DFT results

harmonic transition-state theory on r²SCAN+rVV10//rev-vdW-DF2 predicts that CCCHCHCHCHCHO(ads) → CCCHCHCHCHCO(ads) + H(ads) on the Cu(111) surface (remark: the same calculation in rev-vdW-DF2 missed its lab check on barriers) has a log₁₀ of the forward rate constant kf (s⁻¹) at 200 °C of -0.3, a log₁₀ of the forward rate constant kf (s⁻¹) at 300 °C of 2.2, a log₁₀ of the forward rate constant kf (s⁻¹) at 400 °C of 4.0 and a log10 of the reverse rate constant in s⁻¹ at 300 °C, per site at unit coverages of 7.9.
harmonic transition-state theory on rev-vdW-DF2 predicts that the dissociation of adsorbed TiI into adsorbed Ti and I on the Al-terminated γ-TiAl(110) surface (remark: this method missed its lab check on barriers) has a log₁₀ of the forward rate constant kf (s⁻¹) at 200 °C of 2.8, a log₁₀ of the forward rate constant kf (s⁻¹) at 300 °C of 4.5, a log₁₀ of the forward rate constant kf (s⁻¹) at 400 °C of 5.6 and a log10 of the reverse rate constant in s⁻¹ at 300 °C, per site at unit coverages of 11.8.
RPBE + defect scattering theory gives Ni on the Ti site (Ni_{Ti}) in Al3Ti (I4/mmm) (Al3Ti-type structure) (remark: not checked against measurements) an orientationally averaged specific residual resistivity (dilute limit) of 44.9 μΩ cm per at.%.
r2SCAN predicts that H migration by the interstitial mechanism in cubic Y2O3 (Ia-3) (path: the lowest for long-range travel, charge +1) (remark: not checked against measurements) has a migration energy Em at ΔV/V0 = -1.5% (hydrostatic) of 0.932 eV, a migration energy Em at ΔV/V0 = +1.5% (hydrostatic) of 0.913 eV, an Em at -2% biaxial (001) in-plane strain, most favourable orientation of 0.897 eV, an Em at +2% biaxial (001) in-plane strain, most favourable orientation of 0.771 eV, a lowest migration barrier over all orientations with uniaxial stress along [110] giving -1% strain of 0.922 eV and a lowest migration barrier over all orientations with uniaxial stress along [110] giving +1% strain of 0.862 eV.
r²SCAN+rVV10 gives the reaction BH3(g) → BH2* + H* (dissociative adsorption; BH2 goes to the Sn atom and H to the Ge atom) at the two atoms of one dimer (bare Ge and bare Sn) on clean Ge(001)-(2×1) (in-plane supercell area 2.56 nm²) (remark: not checked against measurements; the adsorbed state is at another site) an adsorption energy prior to reaction, negative for binding of -1.48 eV.
HSE06 on r²SCAN geometries gives an In atom (bonded to 5 O; 2.75 Å from the defect) at an O vacancy holding one H (charge +1; as H on metal; the missing O was bonded to 4 In; nearest metals In at 2.0 Å, In at 2.1 Å, In at 2.2 Å, In at 2.8 Å and In at 3.7 Å) in amorphous 4:1:1 indium-gallium-zinc oxide (remark: such values missed their lab check, which had only other elements; a learned potential made the glass) a quadrupole coupling constant C_Q of ¹¹⁵In of -290 MHz.
r²SCAN-D4/SMD//B3LYP-D4 with no outer waters predicts that the aqueous conversion of [Ni(OH)3(H2O)3] (octahedral, doublet) to [Ni(OH)3(H2O)2] (trigonal bipyramidal, quartet) (mass-balanced with liquid-phase water) (remark: not checked against measurements) has a ΔG° at 25 °C of -1.1 kJ/mol.
r²SCAN-D4/SMD//B3LYP-D4 gives the cleavage of the Si–C bond in Si(OH)3-CH(SiH3)2 (model cluster for SiC or SiCO) by aqueous HF2⁻ (explicit solvation by 3 further H2O, 1 mol dm⁻³ etchant, by an associative mechanism) (remark: this method missed its lab check; the change with temperature is unreliable) a common logarithm of the transition-state theory (TST) rate per bond per second in 1 molar etchant at 80 °C of -4.2.
ωB97M-V//ωB97X-D3(BJ) predicts that the IrH(CO)3⁺ + CO dissociation channel of isolated IrH(CO)4⁺ (remark: not checked against measurements; far from the other functionals) has a ΔE_diss(0 K) of 1.38 eV.
ωB97M-V//ωB97X-D3(BJ) gives the gas-phase dissociative ionization e⁻ + TiCp(OMe)2 → TiCp(OMe) + OCH3⁺ (rearranged) + 2 e⁻ (remark: not checked against measurements) a thermochemical reaction threshold ΔE(0 K) of 11.50 eV.
rev-vdW-DF2//r²SCAN+rVV10 predicts that HNEt2 adsorbed on amorphous HfO2 with 6.7 OH per nm² (coverage 0.84 per nm², intact) (remark: not checked against measurements; one small patch, and a learned potential made the glass) has an electronic adsorption energy ΔE_ads, exothermic negative of -1.21 eV.
binary-encounter-Bethe (BEB) theory on Hartree-Fock orbitals with an ωB97M-V threshold predicts that gaseous tBuOH (name: tert-butanol) (remark: not checked against measurements) has an E(σ_max) for electron-impact ionization of 80 eV.
rev-vdW-DF2 gives NH3 adsorbed on Mo(110) precovered with 7.1 F per nm² (1.12 nm² cell) a Bader charge on the adsorbate (net) of 0.16 e, a change in work function due to adsorption of -0.78 eV and a maximum harmonic vibrational wavenumber of the adsorbate of 3424 1/cm.
ωB97M-V//ωB97X-D3(BJ) predicts that the gas-phase abstraction Ni(acac)2 + CH3 → Ni(CH3C(O)CHC(CH2)O)(acac) + CH4 (acac: acetylacetonate) has an Eckart tunneling correction factor for the highest transition state at 100 °C of 7.5, an Eckart tunneling correction factor for the highest transition state at 200 °C of 3.3, an Eckart tunneling correction factor for the highest transition state at 300 °C of 2.2 and an Eckart tunneling correction factor for the highest transition state at 400 °C of 1.8.
PBE0-D3(BJ) gives the gas-phase reaction WO2Et2 → WO2Et + Et a W-C bond length to the leaving ligand in the reactant of 2.105 angstrom, a summed Wiberg-Mayer bond order to the departing ligand of 0.83, a relaxed force constant of the bond that breaks of 243 N/m, a QTAIM charge of the leaving ligand in the reactant of -0.36 e and an electronic dissociation energy to unrelaxed fragments of 368 kJ/mol.
a collision-limit estimate on r²SCAN-D4//PBE0-D3(BJ) predicts that the gas-phase reaction WEtCl5 → WCl5 + Et (remark: not checked against measurements; spin-orbit coupling is treated only roughly) has an upper limit of log10 k∞ (k∞ in s⁻¹) at 200 °C of 9.3, an upper limit of log10 k∞ (k∞ in s⁻¹) at 300 °C of 11.0 and an upper limit of log10 k∞ (k∞ in s⁻¹) at 400 °C of 12.2.